DFT results

At the MACE-MPA-0 (machine-learned potential) level, tetragonal AgAl2Se4 [#111] shows a Voigt–Reuss–Hill shear modulus of 12.29 GPa, a Young's modulus E in the Hill approximation of 31.16 GPa, a single-crystal elastic constant C11 of 27.69 GPa, a single-crystal elastic constant C12 of 18.33 GPa, a single-crystal elastic constant C13 of 16.76 GPa and a single-crystal elastic constant C33 of 45.92 GPa.
According to SevenNet-l3i5 (machine-learned potential), rhombohedral BaPd4O8 [#166] has a Voigt–Reuss–Hill shear modulus of 31.41 GPa, a Young's modulus E in the Hill approximation of 81.86 GPa, a single-crystal elastic constant C11 of 175.2 GPa, a single-crystal elastic constant C12 of 70.87 GPa, a single-crystal elastic constant C13 of 29.93 GPa and a single-crystal elastic constant C33 of 78.63 GPa.
At the PET-OMat-S+D3(BJ) (machine-learned potential) level, Y2InGaAl3Sb7 [Cm] shows a Voigt–Reuss–Hill shear modulus of 15.14 GPa, a Young's modulus E in the Hill approximation of 40.34 GPa, a Poisson's ratio (Voigt–Reuss–Hill average) of 0.332, a longitudinal acoustic velocity (polycrystalline average) of 3.379 km/s, an isotropic aggregate VS of 1.694 km/s and an elastic Debye temperature θD of 183.9 K.
According to SevenNet-0 (machine-learned potential), monoclinic Rb2ScSbS4 [#10] has a Voigt–Reuss–Hill shear modulus of 19.58 GPa, a Young's modulus E in the Hill approximation of 50.53 GPa, a Poisson's ratio (Voigt–Reuss–Hill average) of 0.291, a longitudinal acoustic velocity (polycrystalline average) of 4.270 km/s, an isotropic aggregate VS of 2.320 km/s and an elastic Debye temperature θD of 258.2 K.
At the PET-OMat-S (machine-learned potential) level, hexagonal FeS [#187] (at the lattice parameters of TiS) shows a Voigt–Reuss–Hill shear modulus of 41.90 GPa, a Young's modulus E in the Hill approximation of 86.05 GPa, a single-crystal elastic constant C11 of 90.47 GPa, a single-crystal elastic constant C12 of 5.96 GPa, a single-crystal elastic constant C13 of -15.86 GPa and a single-crystal elastic constant C33 of 145.9 GPa.
At the PET-OMat-S (machine-learned potential) level, monoclinic YIn2BiTe4 [#10] shows a Voigt–Reuss–Hill shear modulus of 16.33 GPa, a Young's modulus E in the Hill approximation of 40.84 GPa, a Poisson's ratio (Voigt–Reuss–Hill average) of 0.251, a longitudinal acoustic velocity (polycrystalline average) of 2.815 km/s, an isotropic aggregate VS of 1.624 km/s and an elastic Debye temperature θD of 164.4 K.
At the PET-OMat-S (machine-learned potential) level, tetragonal FeV2InN [#123] shows a Voigt–Reuss–Hill shear modulus of 68.03 GPa, a Young's modulus E in the Hill approximation of 177.0 GPa, a single-crystal elastic constant C11 of 296.0 GPa, a single-crystal elastic constant C12 of 97.55 GPa, a single-crystal elastic constant C13 of 87.08 GPa and a single-crystal elastic constant C33 of 215.0 GPa.
At the PET-OMat-S (machine-learned potential) level, orthorhombic Mg3ScTe4 [#65] shows a Voigt–Reuss–Hill shear modulus of 24.85 GPa, a Young's modulus E in the Hill approximation of 63.21 GPa, a Poisson's ratio (Voigt–Reuss–Hill average) of 0.272, a longitudinal acoustic velocity (polycrystalline average) of 4.033 km/s, an isotropic aggregate VS of 2.257 km/s and an elastic Debye temperature θD of 250.2 K.
According to DFT (PBEsol), orthorhombic NaAu3ZrSe2S2 [#35] has a Voigt–Reuss–Hill shear modulus of 15.35 GPa, a Young's modulus E in the Hill approximation of 41.41 GPa, a median of the optical transition energies of 3.155 eV, a Poisson's ratio (Voigt–Reuss–Hill average) of 0.349, a longitudinal acoustic velocity (polycrystalline average) of 3.098 km/s and an isotropic aggregate VS of 1.492 km/s.
According to SevenNet-0 (machine-learned potential), tetragonal LaPdIn4Ga2 [#123] has a Voigt–Reuss–Hill shear modulus of 10.30 GPa, a Young's modulus E in the Hill approximation of 29.27 GPa, a single-crystal elastic constant C11 of 75.74 GPa, a single-crystal elastic constant C12 of 51.61 GPa, a single-crystal elastic constant C13 of 55.84 GPa and a single-crystal elastic constant C33 of 76.44 GPa.
At the SevenNet-l3i5 (machine-learned potential) level, cubic Sc2Sn2O7 [#227] shows a Voigt–Reuss–Hill shear modulus of 81.46 GPa, a Young's modulus E in the Hill approximation of 210.5 GPa, a single-crystal elastic constant C11 of 332.8 GPa, a single-crystal elastic constant C12 of 86.73 GPa, a single-crystal elastic constant C44 of 61.44 GPa and a Poisson's ratio (Voigt–Reuss–Hill average) of 0.292.
According to BLYP, orthorhombic BaCa3S4 [#65] has a Voigt–Reuss–Hill shear modulus of 32.22 GPa, a Young's modulus E in the Hill approximation of 79.26 GPa, a Poisson's ratio (Voigt–Reuss–Hill average) of 0.230, a longitudinal acoustic velocity (polycrystalline average) of 5.574 km/s and an isotropic aggregate VS of 3.301 km/s.